Calculations on Pca2₁ ZrO₂ with 3.12% Ca on cation sites, compensated by vacancies on 1.56% of O sites (εxx = εyy = +3% referred to the polar phase's (001) plane, this phase's own lowest-energy orientation, one SQS realization, Zr₃₁CaO₆₃) with HSE06 on r2SCAN+rVV10 geometries (remark: not checked against measurements) yield an energy relative to the polar Pca21 film of -25.0 meV per formula unit. With HSE06 on r2SCAN+rVV10 geometries, we obtain for Ce-doped antipolar orthorhombic Pbca Hf₀.₅Zr₀.₅O₂ with 6.25% of the cation sites occupied by Ce (εxx = εyy = +1% referred to the polar phase's (111) plane, this phase's own lowest-energy orientation, one SQS realization, Hf₁₅Zr₁₅Ce₂O₆₄) (remark: not checked against measurements) an energy relative to the polar Pca21 film of -3.4 meV per formula unit. Calculations on polar orthorhombic (Pca21) Hf0.5Zr0.5O2 with Ca on 3.12% of the cation sites and compensating vacancies on 1.56% of the O sites (clamped to the polar phase's (001) plane at -1% biaxial strain, in its own lowest orientation, one quasi-random Zr16Hf15CaO63 cell) with r2SCAN meta-GGA (remark: not checked against measurements) yield an energy relative to the polar Pca21 film of 0.0 meV per formula unit. With DFT (PBEsol), we obtain for tetragonal (P42/nmc) HfO2 with Al on 6.25% of the cation sites and compensating vacancies on 1.56% of the O sites (clamped to the polar phase's (111) plane at -2% biaxial strain, in its own lowest orientation, one quasi-random Hf30Al2O63 cell) (remark: the same calculation in r2SCAN+rVV10 missed its lab check; the polar phase is strongly distorted; the tetragonal cell is distorted, and is tetragonal only on average) an energy relative to the polar Pca21 film of 2.7 meV per formula unit. Calculations on polar orthorhombic (Pca21) HfO2 with Ba on 3.12% of the cation sites and compensating vacancies on 1.56% of the O sites (clamped to the polar phase's (111) plane at -1% biaxial strain, in its own lowest orientation, one quasi-random Hf31BaO63 cell) with DFT-LDA (remark: not checked against measurements) yield an energy relative to the polar Pca21 film of 0.0 meV per formula unit. With HSE06 on r2SCAN+rVV10 geometries, we obtain for Sc-doped tetragonal (P42/nmc) ZrO₂ with Sc on 6.25% of cation sites and compensating vacancies on 1.56% of O sites (εxx = εyy = -3% referred to the polar phase's (111) plane, this phase's own lowest-energy orientation, one SQS realization, Zr₃₀Sc₂O₆₃) (remark: the same calculation in r2SCAN+rVV10 missed its lab check; the tetragonal cell is distorted, and is tetragonal only on average) an energy relative to the polar Pca21 film of -48.1 meV per formula unit. With r2SCAN meta-GGA, we obtain for polar orthorhombic (Pca21) HfO2 with Ti on 6.25% of the cation sites (clamped to the polar phase's (111) plane at +1% biaxial strain, in its own lowest orientation, one quasi-random Hf30Ti2O64 cell) (remark: not checked against measurements) an energy relative to the polar Pca21 film of 0.0 meV per formula unit. With DFT-LDA, we obtain for aluminum-doped ZrO₂, antipolar orthorhombic phase (Pbca), 6.25% of cation sites doped, 1.56% of oxygen sites vacant as compensation (εxx = εyy = -3% referred to the polar phase's (001) plane, this phase's own lowest-energy orientation, one SQS realization, Zr₃₀Al₂O₆₃) (remark: not checked against measurements) an energy relative to the polar Pca21 film of -61.1 meV per formula unit. With r2SCAN meta-GGA, we obtain for Si-doped m-ZrO₂ (P21/c), 6.25 cat% Si (εxx = εyy = -1% referred to the polar phase's (111) plane, this phase's own lowest-energy orientation, one SQS realization, Zr₃₀Si₂O₆₄) (remark: not checked against measurements; the monoclinic phase is strongly distorted) an energy relative to the polar Pca21 film of -2.9 meV per formula unit. With r2SCAN+rVV10, we obtain for the non-polar Pbcn phase of HfO₂ (coherent with the (001) plane of the polar phase at -1% biaxial strain, in its own most stable orientation) (remark: not checked against measurements) an energy relative to the polar Pca21 film of 58.6 meV per formula unit. With DFT (PBEsol), we obtain for germanium-doped tetragonal-phase Hf₀.₅Zr₀.₅O₂ (P42/nmc), doping level 6.25% of cation sites (εxx = εyy = 0% referred to the polar phase's (001) plane, this phase's own lowest-energy orientation, one SQS realization, Hf₁₅Zr₁₅Ge₂O₆₄) (remark: the same calculation in r2SCAN+rVV10 missed its lab check; the tetragonal cell is distorted, and is tetragonal only on average) an energy relative to the polar Pca21 film of 7.2 meV per formula unit. Calculations on scandium-doped Hf₀.₅Zr₀.₅O₂, antipolar orthorhombic phase (Pbca), 6.25% of cation sites doped, 1.56% of oxygen sites vacant as compensation (εxx = εyy = -2% referred to the polar phase's (001) plane, this phase's own lowest-energy orientation, one SQS realization, Hf₁₅Zr₁₅Sc₂O₆₃) with DFT (PBEsol) (remark: not checked against measurements) yield an energy relative to the polar Pca21 film of -41.4 meV per formula unit.